Calculated properties

## silicon (Fd-3m), Pt interstitial at the 30° Shockley partial dislocation, Burgers vector 1/6⟨112⟩, line along ⟨110⟩, glide plane (111), core structure: glide set, with its core atoms paired along the line, one defect per 15.4 Å of line
r2SCAN results
nearest-neighbor distance of Pt at the dislocation core, charge state 0: 2.36 angstrom
Loewdin partial charge of the platinum atom at the dislocation core, for overall defect charge 0: 0.34 e
distance from the dislocation core center to the most stable site, q = 0: 1.2 angstrom
excess Voronoi volume of its most stable site in the clean dislocation core, for charge state 0: 3.7 %